{"compound": "ligand-exchange pathway from WO2Cl2 + Si2H6 to WH(O)2Cl + SiH3SiH2Cl in the gas phase", "method": "ωB97X-D3(BJ)", "W–Cl interatomic distance for the bond that reacts in the first reactant [Å]": 2.25, "Mayer bond order of the first reactant's reacting tungsten–chlorine bond": 1.09, "Hirshfeld charge of W in the first reactant [e]": 0.78, "second reactant's reacting Si–H bond length [Å]": 1.49, "second-reactant Mayer bond order for the Si–H bond that undergoes reaction": 0.95, "q(Si) (Hirshfeld, reacting atom of reactant 2) [e]": 0.2}
{"compound": "reactant complex of the gas-phase ligand exchange WOCl4 + SiH3N(CH3)2 → WO(N(CH3)2)Cl3 + SiH3Cl", "system": "in the singlet electronic state", "method": "ωB97X-D3(BJ)", "distance between the W and Cl atoms whose bond is broken in the reaction [Å]": 2.31, "W-Cl Mayer bond order (bond broken by the reaction)": 1.04, "distance between the Si and N atoms whose bond is broken in the reaction [Å]": 1.79, "Si-N Mayer bond order (bond broken by the reaction)": 0.89, "W–N separation for the bond created by the reaction [Å]": 2.58, "Mayer bond order of the new W–N bond made by the reaction": 0.24}
{"compound": "reactant-side complex in the gas-phase protolytic ligand exchange WCl5 + (CH3)2NNH2 → W(CH3N(CH3)NH)Cl4 + HCl", "system": "multiplicity: doublet", "method": "ωB97X-D3(BJ)", "distance between the W and Cl atoms whose bond is broken in the reaction [Å]": 2.28, "W-Cl Mayer bond order (bond broken by the reaction)": 1.12, "distance between the H and N atoms whose bond is broken in the reaction [Å]": 1.02, "H-N Mayer bond order (bond broken by the reaction)": 0.94, "W–N separation for the bond created by the reaction [Å]": 2.29, "Mayer bond order of the new W–N bond made by the reaction": 0.51}
{"compound": "pre-reactive complex for gas-phase ligand exchange between WO2Cl2 and AlH3 to form WH(O)2Cl and AlH2Cl", "system": "in the singlet electronic state", "method": "ωB97X-D3(BJ)", "distance between the W and Cl atoms whose bond is broken in the reaction [Å]": 2.29, "W-Cl Mayer bond order (bond broken by the reaction)": 1.10, "distance between the Al and H atoms whose bond is broken in the reaction [Å]": 1.83, "Al-H Mayer bond order (bond broken by the reaction)": 0.30, "W–H separation for the bond created by the reaction [Å]": 1.82, "Mayer bond order of the new W–H bond made by the reaction": 0.61}
{"compound": "the gas-phase insertion WOCl4 + SiH2 → WO(SiH2Cl)Cl3", "method": "ωB97X-D3(BJ)", "internuclear distance R(W-Cl) of the ruptured bond in the reaction product [Å]": 3.48, "Mayer bond index for the cleaved W-Cl bond in the product": 0.07, "length of the newly formed W–Si bond in the product [Å]": 2.55, "Mayer bond order of the new W-Si bond in the product": 0.84, "length of the newly formed Si–Cl bond in the product [Å]": 2.06, "Mayer bond order of the new Si-Cl bond in the product": 1.11}
{"compound": "an intermediate of the gas-phase reaction WCl5 + Si(OCH3)(OSiH3)3 → W(OSi(OSiH3)3)Cl4 + CH3Cl", "system": "doublet, whose only reacting bonds are the old W-Cl and the new W-O; second reactant: a molecular model of a methoxy group; surface modeled: silica", "method": "ωB97X-D3(BJ)", "distance between the W and Cl atoms whose bond is broken in the reaction [Å]": 2.28, "W-Cl Mayer bond order (bond broken by the reaction)": 1.13, "distance between the C and O atoms whose bond is broken in the reaction [Å]": 3.17, "C-O Mayer bond order (bond broken by the reaction)": 0.00, "W–O separation for the bond created by the reaction [Å]": 1.81, "Mayer bond order of the new W–O bond made by the reaction": 1.27}
{"compound": "intermediate of the gas-phase reaction WCl5 + Si(NH2)4 → W(NHSi(NH2)3)Cl4 + HCl", "system": "doublet, whose only reacting bonds are the old H-N and the new W-N; second reactant: a molecular model of an amino group; surface modeled: silicon nitride", "method": "ωB97X-V", "distance between the W and Cl atoms whose bond is broken in the reaction [Å]": 3.97, "W-Cl Mayer bond order (bond broken by the reaction)": 0.06, "distance between the H and N atoms whose bond is broken in the reaction [Å]": 1.05, "H-N Mayer bond order (bond broken by the reaction)": 0.81, "W–N separation for the bond created by the reaction [Å]": 2.20, "Mayer bond order of the new W–N bond made by the reaction": 0.65}
{"compound": "the transition state of the gas-phase reaction WCl5 + HOSiH2OSiH2OH → W(OSiH2OSiH2OH)Cl4 + HCl", "system": "doublet path; path: proton relay through the neighboring OH; second reactant: a molecular model of a pair of neighbouring silanols; surface modeled: silica", "method": "ωB97X-D3(BJ)", "interatomic distance R(W-Cl) of the cleaving bond [Å]": 2.46, "Mayer bond order (MBO) of the W–Cl bond being broken": 0.69, "H-O distance (shorter breaking bond) [Å]": 1.04, "H-O Mayer bond order (shorter breaking bond)": 0.73, "H-O distance (longer breaking bond) [Å]": 1.69, "H-O Mayer bond order (longer breaking bond)": 0.10}
{"compound": "WOCl4 + SiH3 → WOCl3 + SiH3Cl (abstraction, gas phase)", "method": "ωB97X-D3(BJ)", "W–Cl interatomic distance for the bond that reacts in the first reactant [Å]": 2.28, "Mayer bond order of the first reactant's reacting tungsten–chlorine bond": 1.10, "Hirshfeld charge of W in the first reactant [e]": 0.69}
{"compound": "insertion reaction WOCl4 + SiF2 → WO(SiClF2)Cl3 in the gas phase", "method": "ωB97X-D3(BJ)", "internuclear distance R(W-Cl) of the ruptured bond in the reaction product [Å]": 3.63, "Mayer bond index for the cleaved W-Cl bond in the product": 0.06, "length of the newly formed W–Si bond in the product [Å]": 2.55, "Mayer bond order of the new W-Si bond in the product": 0.86, "length of the newly formed Si–Cl bond in the product [Å]": 2.03, "Mayer bond order of the new Si-Cl bond in the product": 1.21}
{"compound": "gas-phase protolysis WOCl4 + (CH3)2NNH2 → WO(CH3N(CH3)NH)Cl3 + HCl", "method": "ωB97X-D3(BJ)", "W–Cl interatomic distance for the bond that reacts in the first reactant [Å]": 2.28, "Mayer bond order of the first reactant's reacting tungsten–chlorine bond": 1.10, "Hirshfeld charge of W in the first reactant [e]": 0.69, "second reactant's reacting H–N bond length [Å]": 1.01, "second-reactant Mayer bond order for the H–N bond that undergoes reaction": 0.99}
{"compound": "encounter complex of WCl5 and SiH2 preceding the gas-phase insertion that yields W(SiH2Cl)Cl4", "system": "multiplicity: doublet", "method": "ωB97X-D3(BJ)", "distance between the W and Cl atoms whose bond is broken in the reaction [Å]": 2.46, "W-Cl Mayer bond order (bond broken by the reaction)": 0.56, "W–Si separation for the bond created by the reaction [Å]": 3.08, "Mayer bond order of the new W–Si bond made by the reaction": 0.26, "Si–Cl separation for the bond created by the reaction [Å]": 2.25, "Mayer bond order of the new Si–Cl bond made by the reaction": 0.74}